First-principles data

When K₂TeSe₄ (space group C2/m) is calculated with r²SCAN+rVV10, the atomic volume is 29.6 Å^3/atom.
When Hf3Rh4Zn (space group R-3m) is calculated with DFT-r2SCAN, the average Bader volume of Hf is 12.6 Å^3, the average Bader volume of Rh is 19.9 Å^3 and the average Bader volume of Zn is 13.1 Å^3.
We ran r²SCAN+rVV10 on Pd₃La₄Te₈ (space group P4̄m2) and found that its Fermi-level density of states g(E_F) in the presence of SOC is 0.14 per eV per atom.
When PuO₅N (space group Imm2) is calculated with r²SCAN+rVV10, the minimum nitrogen–oxygen bond distance d_min is 1.24 Å and the minimum plutonium–oxygen bond distance d_min is 1.76 Å.
When Ga₂MnI₂Br₆ (space group C2/m) is calculated with r²SCAN+U+rVV10, the net magnetization is 0.00 μ_B/atom.
We ran DFT-r2SCAN on Co₂Fe₁₅Y₂ (space group R3̄m) and found that its net magnetization is 2.20 μ_B/atom.
We ran DFT-r2SCAN on NpInK₂O₆ (space group Fm3̄m) and found that its highest zero-field quadrupole resonance frequency of the O nuclei is 1.20 MHz.
When Y2InSe (space group Cmcm) is calculated with r²SCAN+rVV10, the C11 is 94.8 GPa, the C12 is 37.3 GPa, the C13 is 70.8 GPa, the C22 is 186 GPa, the C23 is 27.8 GPa and the C33 is 112 GPa.